Calculated properties

1. gas-phase complex formed between AlF₃ and CH₃C(O)OH before protolysis releases HF and leaves Al(CH₃C(O)O)F₂, spin multiplicity 1: ωB97X-D3(BJ) Al–F separation for the bond that undergoes scission in the reaction 1.71 angstrom, MBO of the Al–F bond that breaks in the reaction 0.86, H–O separation for the bond that undergoes scission in the reaction 1.01 angstrom, MBO of the H–O bond that breaks in the reaction 0.85, d(Al–O) for the bond formed by the reaction 1.87 angstrom, Al–O Mayer BO (bond made in the reaction) 0.64